Computed values

Crystal	Space group	Functional	Enthalpy of formation [eV per atom]
Al2NbTi3C2	P3m1	r2SCAN	-0.79
CaCdTe2	P4/mmm	RPA@r2SCAN	-1.07